Computed values

the gas-phase dissociative electron attachment e⁻ + TeH(NEt2) → Te(NEt2)⁻ + H was studied in r2SCAN-D4//ωB97X-D3(BJ) (remark: not checked against measurements), where its thermochemical threshold energy at 0 K equals 0.81 eV.
Within RPBE on rescaled r2SCAN geometries, a freestanding 1.07 nm (100) film of Cu [Fm-3m, no. 225] (6-atomic-layer slab, ordered Cl adsorption on the top side at a coverage of 7.8 × 10¹⁴ atoms/cm², conduction along [001] at 300 K) (remark: not checked against measurements) is found to have a ballistic conductance per width (Fermi level shifted by -0.2 eV) of 10.5 G₀/nm, a ballistic conductance per width (Fermi level shifted by -0.1 eV) of 9.21 G₀/nm, a ballistic conductance per width (Fermi level shifted by +0.1 eV) of 10.9 G₀/nm and a ballistic conductance per width (Fermi level shifted by +0.2 eV) of 12.2 G₀/nm.